First-principles data

Calculations on SiCl4 adsorbed on Si-terminated tetragonal MoSi2(112) precovered with 3.2 CH per nm² (1.24 nm² surface supercell) with rev-vdW-DF2 yield an internal Cl-Si bond length of the adsorbate of 2.04 Å.